With r²SCAN+rVV10 on rescaled r²SCAN geometries, we obtain for Ar trapped at a vacancy of N in HfN (space group Fm-3m) (Ar next to 6 Hf and 12 N) (remark: not checked against measurements; the small cell strains the interstitial, raising its energy) an interstitial Ar–vacancy binding energy without zero-point correction (positive = attractive) of 3.91 eV and a zero-point-corrected vacancy binding energy E_bind of interstitial Ar (ZPE from r2SCAN, positive when binding is favorable) of 3.93 eV.